Calculated properties

With DFT-HSE06, we obtain for a neutral N vacancy (site 1 of 6) in Sc3In2GaN6 (Amm2) (24-atom cell, from the pure elements) (remark: doubtful: it includes the strain energy of another functional's geometry) a defect formation energy of 2.81 eV.
Calculations on a neutral barium vacancy (11-fold site) in Ba2YB2O6Cl (P2_1/m) (48-atom cell, μi = μi(pure element)) with DFT-PBEsol yield a defect formation energy of 8.68 eV.
With PET-OMat-S (machine-learned potential), we obtain for a neutral cobalt-on-ruthenium antisite defect in Ti3MoRuCo (P4mm) (24-atom cell, μi = μi(pure element)) a defect formation energy of 0.73 eV.
With PET-MAD-S 1.6 (machine-learned potential), we obtain for neutral boron at an interstitial site in Y6Zn5Sn (Immm) (24-atom cell, μi = μi(pure element)) a defect formation energy of 0.79 eV.
With DFT-r2SCAN, we obtain for neutral carbon at an interstitial site in Ba8Bi5Te (I-4) (28-atom cell, μi = μi(pure element)) a defect formation energy of 3.28 eV.
Calculations on a neutral lead interstitial in Pb7S3Se4 (Cm) (42-atom cell, μi = μi(pure element)) with PET-OMAD-S (machine-learned potential) yield a defect formation energy of 2.20 eV.
Calculations on a neutral zinc-on-chromium antisite defect in Zn2Cr3AlSe8 (R-3m) (28-atom cell, μi = μi(pure element)) with DFT-r2SCAN yield a defect formation energy of 1.70 eV.
Calculations on a neutral Al interstitial in YAgAl (P31m) (54-atom cell, from the pure elements) with DFT-r2SCAN yield a defect formation energy of 1.74 eV.
With PET-OMat-S (machine-learned potential), we obtain for a neutral Sb-on-Ga antisite (site 2 of 5) in InGa5P3Sb3 (P1) (24-atom cell, from the pure elements) a defect formation energy of 1.53 eV.
Calculations on a neutral tungsten vacancy (next to 8 Ti and 6 W) in TiW (Pmmn) (supercell size: 32 atoms, chemical potential limit: Ti-rich) with DFT-PBEsol yield a defect formation energy of 4.59 eV.
Calculations on a neutral Mg vacancy in Ba2Mg2Sb2O (P63/mmc) (42-atom cell, from the pure elements) with DFT-r2SCAN yield a defect formation energy of 3.16 eV.
With DFT-r2SCAN, we obtain for a neutral tantalum vacancy (8-fold site) in Ta4Ru5Zn (P4/mmm) (40-atom cell, μi = μi(pure element)) a defect formation energy of 0.62 eV.
Calculations on a neutral arsenic interstitial in TiNbCAs (P6_3mc) (32-atom cell, μi = μi(pure element)) with PET-MAD-S 1.6 (machine-learned potential) yield a defect formation energy of 6.07 eV.
With DFT-HSE06, we obtain for neutral boron at an interstitial site in LaYAl2 (Fm-3m) (32-atom cell, μi = μi(pure element)) (remark: doubtful: it includes the strain energy of another functional's geometry) a defect formation energy of 1.01 eV.
Calculations on a neutral hydrogen interstitial in Ba2SeH2 (P-3m1) (30-atom cell, μi = μi(pure element)) with rev-vdW-DF2 (remark: doubtful: it includes the strain energy of another functional's geometry) yield a defect formation energy of 1.50 eV.
Calculations on a neutral carbon vacancy (next to 3 Nb and 3 Ti) in Ti3Nb2Al2C3 (R-3m) (40-atom cell, μi = μi(pure element)) with DFT-r2SCAN yield a defect formation energy of 2.33 eV.